Task: estimate the r2SCAN result for Ca incorporated on the Sn sublattice (Ca_Sn) in A15 Nb₃Sn (1 in 8).
Answer: unit cell dimension a 5.320 Å, doped-site bond distance d_avg, averaged over the 12 nearest neighbours 3.044 Å and relative change in volume per atom 0.859 %

Task: estimate the r²SCAN+SOC result for an IrIn₃(110) slab [Pnma] (8.3 Å film).
Answer: DOS within ~0.2 eV of E_F 0.381 states/eV per atom

Task: estimate the r2SCAN result for a PdCu₅Zn₆(010) slab [Cmmm] (5.7 Å film).
Answer: DOS within ~0.2 eV of E_F 0.330 states/eV per atom

Task: estimate the optB86b-vdW result for the neutral Al self-interstitial (Alᵢ) in In₂AlTe₄ [I4̄2m] (28-atom cell).
Answer: DOS within ~0.4 eV of E_F 0.209 states/eV per atom

Q: What does r2SCAN give for an Y₂OS₂(001) slab [P2₁/c] (6.7 Å film)?
A: The specific surface energy is 0.85 J m-2.

Q: What does HSE06 give for Sb incorporated on the Se sublattice (Sb_Se) in Ba₃InSe₄Br [Fmmm] (1 in 16)?
A: The unit cell dimension a is 12.47 Å, the length of lattice vector b is 12.45 Å, the unit cell dimension c is 15.07 Å, the mean nearest-neighbor distance d_NN of the dopant site is 2.707 Å and the relative change in volume per atom is 1.696 %.

Task: estimate the PBEsol result for a (100) slab of HfTiV₂O₈ (about 10 Å thick (on the ordered crystal's own axes), with S for the outermost O).
Answer: magnetic moment per atom 0.21 μ_B/atom

Task: estimate the PBEsol result for the (110) surface of Ir4Ni5 [I4/mmm] (11.0 Å film).
Answer: DOS within ~0.2 eV of E_F 1.678 states/eV per atom

Task: estimate the PBEsol result for Co5NiCu2 [Pmm2].
Answer: DOS within ~0.4 eV of E_F 1.089 states/eV per atom, spin polarisation of the electronic states near the Fermi level -64.55 % and maximum site-projected spin moment 1.637 Bohr magnetons

Q: What does LDA give for Ag incorporated on the Mg sublattice (Ag_Mg) in MgPt₂Al [I4/mmm] (1 in 8)?
A: The DOS within ~0.4 eV of E_F is 0.268 states/eV per atom.

Task: estimate the HSEsol+SOC result for monoclinic WP₂.
Answer: DOS within ~0.4 eV of E_F 0.197 states/eV per atom

Task: estimate the PBEsol result for a RuCuAl₃(110) slab [I4mm] (6.6 Å film).
Answer: work function Φ 4.62 eV

Q: What does HISS+SOC give for a (110) slab of MgYAuCu (about 7 Å thick, with Pd for the outermost Au)?
A: The calculated VBM–CBM gap is 0.00 eV.

Q: What does HSE06 give for Mn incorporated on the Ge sublattice (Mn_Ge) in ZnGeO₃ ilmenite (1 in 8)?
A: The unit cell dimension a is 4.961 Å, the unit cell dimension c is 13.89 Å, the doped-site bond distance d_avg, averaged over the 6 nearest neighbours is 1.894 Å and the relative change in volume per atom is -0.144 %.

Q: What does r2SCAN give for N incorporated on the B sublattice (N_B) in Nb₃B₂ [P4/mbm] (1 in 12)?
A: The unit cell dimension a is 6.183 Å, the unit cell dimension c is 3.295 Å, the mean nearest-neighbor distance d_NN of the dopant site is 1.793 Å and the relative change in volume per atom is -0.717 %.

Task: estimate the PET-OMat-S (machine-learned potential) result for Zr6RuTe2 [P-62m].
Answer: K_0 103 GPa

Task: estimate the EV93 result for a neutral P vacancy in BaPd8P2 [C2/m] (33-atom cell).
Answer: DOS within ~0.4 eV of E_F 0.523 states/eV per atom

Task: estimate the r2SCAN result for a neutral N-site vacancy (V_N) (site 4 of 4) in Sc₂InN₃ [Pmmm] (48-atom cell, from the pure elements).
Answer: defect formation enthalpy ΔH_f 4.37 eV

Q: What does r2SCAN give for Li₂Al₂SeS₃ [C2]?
A: The volume is 20.5 Å^3/atom.

Task: estimate the LDA result for Zr2VMnGe2 [P-4m2].
Answer: DOS within ~0.2 eV of E_F 0.620 states/eV per atom, spin polarisation of the electronic states near the Fermi level 18.73 % and maximum site-projected spin moment 1.497 Bohr magnetons

Q: What does SOGGA give for BeZn₂STe₂ [P6₃mc]?
A: The formation energy is -0.44 eV/atom.

Task: estimate the PBEsol result for SrV₂O₆ [C2/m] (remark: doubtful: two programs disagree under PBEsol).
Answer: K_0 79 GPa

Q: What does r2SCAN give for a neutral Ti-site vacancy (V_Ti) (site 1 of 2) in Hf₃Ti₄TaN₈ [R3̄m] (32-atom cell)?
A: The average outward displacement of the defect's nearest neighbors is 0.115 Å and the max. displacement of host atoms is 0.159 Å.

Task: estimate the HSE06 result for a TaPd₂(001) slab [I4/mmm] (16.7 Å film).
Answer: calculated VBM–CBM gap 0.00 eV

Task: estimate the PBEsol result for Zr substituting for Pd in PdAl [P213] (1 in 16).
Answer: DOS within ~0.4 eV of E_F 0.279 states/eV per atom

Task: estimate the HSE06 result for a neutral Ga-site vacancy (V_Ga) in Sc₄NiCu₂Ga [R3̄m] (32-atom cell).
Answer: DOS within ~0.4 eV of E_F 0.501 states/eV per atom

Task: estimate the HSE06+D3(BJ) result for Mg₂VBr₆ [C2/m].
Answer: maximum site-projected spin moment 2.678 Bohr magnetons

Q: What does vdW-DF2 give for a Zr₆SiSb₂(101̄0) slab [P6̄2m] (19.5 Å film) (remark: doubtful: it includes the strain energy of another functional's geometry)?
A: The specific surface energy is 1.19 J m-2.

Task: estimate the HSE06 result for Li incorporated on the Al sublattice (Li_Al) in AlN [Fm3̄m] (1 in 27).
Answer: calculated largest energy gap near the Fermi level 6.060 eV and calculated HOMO-LUMO gap 0.000 eV
When undoped AlN (adamantine, P63mc) is measured, the band gap is 6.2 eV (300 K).

Q: What does BEEF-vdW give for Ga substituting for Cd in Cd2ZnO3 [Imm2] (1 in 10)?
A: The substitution energy E_sub is -1.97 eV.

Task: estimate the PET-OMat-S (machine-learned potential) result for a neutral Sn-site vacancy (V_Sn) (next to 2 Ge and 2 Sn) in Sn₂Ge₅ [P1̄] (28-atom cell, Sn-rich).
Answer: defect formation enthalpy ΔH_f 1.60 eV

Task: estimate the PBEsol result for a BaSn₃(0001) slab [P6₃/mmc] (10.8 Å film).
Answer: specific surface energy 0.42 J m-2